Calculated properties

Within B2GP-PLYP-D3(BJ)//ωB97X-D3(BJ), the appearance of H⁺ from gaseous CH2OH under electron impact (co-products: HOCH + 2 e⁻) (parent molecule: hydroxymethyl radical) (remark: not checked against measurements) is found to have a reaction threshold energy from thermochemistry at 0 K of 17.12 eV.

the gas-phase ion-pair formation e⁻ + GeMe3(iPr) → GeMe3⁻ + iPr⁺ + e⁻ was studied in B2GP-PLYP-D3(BJ)//ωB97X-D3(BJ) (remark: not checked against measurements), where its reaction threshold energy from thermochemistry at 0 K equals 9.32 eV.

Within ωB97M-V//ωB97X-D3(BJ), the gas-phase ion-pair formation e⁻ + TaO(OH) → TaO⁺ + OH⁻ + e⁻ (remark: not checked against measurements; spin-contaminated) is found to have a reaction threshold energy from thermochemistry at 0 K of 11.36 eV.

Within r2SCAN-D4//ωB97X-D3(BJ), dissociative electron capture by gaseous SiCl(OH)3 to give Si(OH)3⁻ and atomic chlorine (remark: not checked against measurements) is found to have a reaction threshold energy from thermochemistry at 0 K of 3.86 eV.

the gas-phase dissociative electron attachment e⁻ + SiMe(NHMe) → SiMe⁻ + NHMe was studied in CCSD(T)//ωB97X-D3(BJ) (remark: not checked against measurements), where its reaction threshold energy from thermochemistry at 0 K equals 3.48 eV.

Within r2SCAN-D4//ωB97X-D3(BJ), dissociative electron capture by gaseous FeBr(CO) to give Fe(CO)⁻ and atomic bromine (remark: not checked against measurements) is found to have a reaction threshold energy from thermochemistry at 0 K of 3.42 eV.

Within ωB97M-V//ωB97X-D3(BJ), the gas-phase ion-pair formation e⁻ + BH2(NMe3) → BH(NMe3)⁺ + H⁻ + e⁻ (remark: not checked against measurements) is found to have a reaction threshold energy from thermochemistry at 0 K of 9.01 eV.

the gas-phase electron-impact dissociative ionization e + HfF3 → HfF2⁺ + F + 2e was studied in PBE0-D3(BJ)//ωB97X-D3(BJ) (remark: not checked against measurements), where its reaction threshold energy from thermochemistry at 0 K equals 14.27 eV.

Within CCSD(T)//ωB97X-D3(BJ), the gas-phase dissociative ionization e⁻ + nPrCHO → CH3CH2CHCHO⁺ (rearranged) + H + 2 e⁻ (parent molecule: butanal) is found to have a reaction threshold energy from thermochemistry at 0 K of 10.74 eV.

the gas-phase electron-impact dissociative ionization e + GeF2Br → GeF2⁺ + Br + 2e was studied in r2SCAN-D4//ωB97X-D3(BJ) (remark: not checked against measurements), where its reaction threshold energy from thermochemistry at 0 K equals 12.72 eV.

Within CCSD(T)//ωB97X-D3(BJ), the fragmentation of gaseous Bi(SiH3)2 into Bi(SiH3) and SiH3⁻ upon electron capture (remark: not checked against measurements) is found to have a reaction threshold energy from thermochemistry at 0 K of 0.50 eV.

the gas-phase dissociative ionization e⁻ + 1,3,5-C6H3F3 → C6H2F3 (SMILES Fc1[c]c(F)cc(F)c1) + H⁺ + 2 e⁻ (parent molecule: 1,3,5-trifluorobenzene) was studied in B2GP-PLYP-D3(BJ)//ωB97X-D3(BJ) (remark: this method's mean absolute error is over its lab check's limit), where its reaction threshold energy from thermochemistry at 0 K equals 18.63 eV.

Within r2SCAN-D4//ωB97X-D3(BJ), the gas-phase ion-pair formation e⁻ + AlCl(OH) → Al(OH)⁺ + Cl⁻ + e⁻ (remark: not checked against measurements) is found to have a reaction threshold energy from thermochemistry at 0 K of 8.46 eV.

the appearance of I⁺ from gaseous ZrI4 under electron impact (co-products: ZrI3 + 2 e⁻) was studied in CCSD(T)//ωB97X-D3(BJ) (remark: not checked against measurements; includes a large, rough spin-orbit shift), where its reaction threshold energy from thermochemistry at 0 K equals 13.62 eV.

dissociative ionization of gaseous RuH2F2 by electron impact to give rearranged RuH2F⁺, neutral F and 2 outgoing electrons was studied in PBE0-D3(BJ)//ωB97X-D3(BJ) (remark: not checked against measurements), where its reaction threshold energy from thermochemistry at 0 K equals 13.09 eV.

Within PBE0-D3(BJ)//ωB97X-D3(BJ), the gas-phase dissociative electron attachment e⁻ + MoClBr4 → MoClBr3⁻ + Br (remark: not checked against measurements) is found to have a reaction threshold energy from thermochemistry at 0 K of -1.52 eV.

the gas-phase ion-pair formation e⁻ + InH2(NHtBu) → InH2⁻ + NHtBu⁺ (rearranged) + e⁻ was studied in PBE0-D3(BJ)//ωB97X-D3(BJ) (remark: not checked against measurements), where its reaction threshold energy from thermochemistry at 0 K equals 6.51 eV.

the gas-phase ion-pair formation e⁻ + SiEtCl → SiEt⁺ + Cl⁻ + e⁻ was studied in PBE0-D3(BJ)//ωB97X-D3(BJ) (remark: not checked against measurements), where its reaction threshold energy from thermochemistry at 0 K equals 7.78 eV.

the gas-phase dissociative ionization e⁻ + SnH3(NMe2) → SnH2(NMe2) + H⁺ + 2 e⁻ was studied in B2GP-PLYP-D3(BJ)//ωB97X-D3(BJ) (remark: not checked against measurements), where its reaction threshold energy from thermochemistry at 0 K equals 16.47 eV.

Within CCSD(T)//ωB97X-D3(BJ), dissociative electron capture by gaseous GeClI3 to give GeI3⁻ and atomic chlorine (remark: not checked against measurements) is found to have a reaction threshold energy from thermochemistry at 0 K of -0.26 eV.

Within CCSD(T)//ωB97X-D3(BJ), dissociative electron capture by gaseous SnF3 to give SnF2⁻ and atomic fluorine (remark: not checked against measurements) is found to have a reaction threshold energy from thermochemistry at 0 K of 1.51 eV.

the gas-phase dissociative electron attachment e⁻ + InEtCl → InCl + C2H5⁻ was studied in ωB97M-V//ωB97X-D3(BJ) (remark: not checked against measurements), where its reaction threshold energy from thermochemistry at 0 K equals 0.69 eV.

Within PBE0-D3(BJ)//ωB97X-D3(BJ), the gas-phase electron-impact dissociative ionization e + CaI2 → CaI⁺ + I + 2e (remark: not checked against measurements) is found to have a reaction threshold energy from thermochemistry at 0 K of 9.61 eV.

Within PBE0-D3(BJ)//ωB97X-D3(BJ), the gas-phase dissociative ionization e⁻ + MoO2Cl(OiPr) → MoO2(OiPr) + Cl⁺ + 2 e⁻ (remark: not checked against measurements) is found to have a reaction threshold energy from thermochemistry at 0 K of 17.28 eV.